| Formula | Symmetry | Functional | Energy relative to the Pma2 order [meV/atom] |
|---|---|---|---|
| GaAlZn2Y | P4/nmm | PET-OMat-S (machine-learned potential) | -27.60 |